r²SCAN+SOC gives a neutral Al antisite on the La site in rhombohedral Al4LaPd2Ru (R-3m) (32-atom supercell) a N(E) within ~0.4 eV of E_F of 0.409 states/eV per atom.
r2SCAN meta-GGA predicts that the (100) tetragonal NbTa2 surface (I4/mmm) (thickness t = 11.5 Å) has an average nearest-neighbor distance of 2.791 Å, a slab thickness between the outermost nuclei of 9.693 Å and a shortest interatomic distance d_min of 2.722 Å.
PET-OMat-S+D3(BJ) (machine-learned potential) predicts that rhombohedral Cu3SSe3Ta (R3m) has an arithmetic mean of the Voigt and Reuss shear moduli of 25.34 GPa, a Young's modulus (Voigt–Reuss–Hill average) of 63.57 GPa, an elastic constant C11 of 78.82 GPa, an elastic constant C12 of 26.40 GPa, an elastic constant C13 of 28.21 GPa and an elastic constant C33 of 66.00 GPa.
DFT-LDA gives a neutral Sc-on-Sb antisite (site 1 of 2) in Sc4Sb2PS (P2/m) (32-atom cell, from the pure elements) (remark: doubtful: it includes the strain energy of another functional's geometry) a defect formation enthalpy ΔH_f of 3.5 eV.
r²SCAN+SOC gives cubic Na (sodium) (Im-3m) (remark: doubtful: the k-mesh, or the interpolation on it, may be too coarse) a N(E) within ~0.4 eV of E_F of 0.516 states/eV per atom.
PET-MAD-S 1.6 (machine-learned potential) gives tetragonal Al3CuRu2 (P4/mmm) an elastic constant C44 of 114.5 GPa, a ν (Hill average) of 0.247, an isotropic aggregate V_P of 6.449 km/s, an aggregate shear-wave velocity V_S of 3.738 km/s and a Debye temperature from elastic constants of 523.3 K.
r2SCAN meta-GGA predicts that monoclinic Al3Zn (C2/m) has a mean atomic volume of 16 Å3/atom.
DFT (PBEsol) predicts that a neutral H interstitial in tetragonal CaGe2Pt4 (P4_2/mnm) (28-atom host supercell, chemical potentials taken from the elemental phases) has a defect formation enthalpy ΔH_f of 0.3 eV.
r2SCAN meta-GGA predicts that a thin (001)-oriented layer of Mg2Sc2Zr (thickness t ≈ 11 Å (ordered-cell indices), Hg substitution at the outermost Mg sites) has a N(E) within ~0.2 eV of E_F of 1.141 states/eV per atom.
DFT (PBEsol) gives La2Pd6Ga (C2/m) a mean atomic volume of 18 Å3/atom.
r2SCAN meta-GGA gives a thin (10-10)-oriented layer of GaLa6Sb2 (thickness t ≈ 15 Å (ordered-cell indices), Lu substitution at the outermost La sites) a N(E) within ~0.2 eV of E_F of 1.247 states/eV per atom.
DFT (PBEsol) gives the (100) monoclinic LiNaO2Zn surface (C2/m) (thickness t = 5.3 Å) a surface energy of 0.5 J/m2.
BEEF-vdW predicts that an In dopant on a Mo site (site 2 of 2) in orthorhombic Mo2ReS8Zr (Pmm2) (1 of 4 replaced) (remark: doubtful: it includes the strain energy of another functional's geometry) has a substitution energy E_sub of 3.1 eV.
HSE06 hybrid DFT predicts that the (010) monoclinic MoNbP3Ta surface (Cm) (thickness t = 9.8 Å) has a N(E) within ~0.2 eV of E_F of 0.414 states/eV per atom.
DFT-LDA gives the (110) cubic MoNb2Ti surface (Fm-3m) (thickness t = 9.1 Å) a work function Φ of 4.6 eV.
DFT (PBEsol) gives a Sn dopant on an In site (site 3 of 3) in orthorhombic Ga2In5Sb7 (F222) (1 of 15 replaced) a N(E) within ~0.4 eV of E_F of 0.429 states/eV per atom.
CAM-B3LYP gives cubic FeTeTi (F-43m) a theoretical widest gap in the density of states around E_F of 4.499 eV and a theoretical HOMO-LUMO energy gap ΔE_HL of 4.499 eV.
r2SCAN meta-GGA predicts that Sn2SSe2Te (Imm2) has a lowest zone-center optical phonon frequency (negative if imaginary) of 41.38 1/cm.
DFT (PBEsol) gives the (110) tetragonal CrZn3Zr4 surface (P4/mmm) (thickness t = 4.6 Å) a work function Φ of 4.0 eV.
r²SCAN+SOC gives tetragonal C4Nb4Ti (I4/m) a N(E) within ~0.2 eV of E_F of 0.450 states/eV per atom.
AM05 predicts that orthorhombic Si2Sn3 (Imma) has a N(E) within ~0.4 eV of E_F of 0.121 states/eV per atom.
rVV10 predicts that monoclinic S5Se3TaW3 (Pm) has a N(E) within ~0.4 eV of E_F of 0.251 states/eV per atom.
HSE06 hybrid DFT predicts that V2MoCr (P4/mmm) has a theoretical band gap of 0.0 eV.
AM05 gives an Au dopant on a Ni site in tetragonal AgCu2Ni (P4/mmm) (1 of 8 replaced) a N(E) within ~0.4 eV of E_F of 0.635 states/eV per atom.
r²SCAN+D3(BJ) gives tetragonal Hf3Se2 (I4/mmm) a N(E) within ~0.2 eV of E_F of 0.292 states/eV per atom.
r2SCAN meta-GGA gives a neutral Si-site vacancy in tetragonal MoSi2Zr2 (P4/mbm) (30-atom host supercell, chemical potentials taken from the elemental phases) a defect formation enthalpy ΔH_f of 3.6 eV.
DFT (PBEsol) gives Mn6WCr (Amm2) a N(E) within ~0.4 eV of E_F of 1.315 states/eV per atom, a spin polarisation of the electronic states near the Fermi level of 43.93 % and a max. atomic spin moment m_s of 2.153 μ_B.
optB86b-vdW predicts that a neutral In-site vacancy in trigonal InNi2PdSb (P3m1) (30-atom supercell) has a N(E) within ~0.4 eV of E_F of 0.599 states/eV per atom.
HSE06 hybrid DFT gives monoclinic AgCuSSe2Si (P2_1) an excess enthalpy over a mechanical mixture of Cmc21 Cu2SiSSe2 and Cmc21 Ag2SiSSe2 of 3.553 meV/atom.
HSE06 hybrid DFT predicts that Zr substituting for Y (site 2 of 2) in Y4ZnC2Bi (P-6m2) (1 in 16) has a N(E) within ~0.4 eV of E_F of 0.497 states/eV per atom.
HSE06 hybrid DFT predicts that the (11-20) trigonal AlBaHSn surface (P3m1) (thickness t = 4.6 Å) has an EA of 3.0 eV.
MACE-MPA-0 (machine-learned potential) gives Li substituting for Zn (site 1 of 5) in Mg3Zn5Se4Te4 (Pm) (1 in 10) a substitution energy E_sub of -0.5 eV.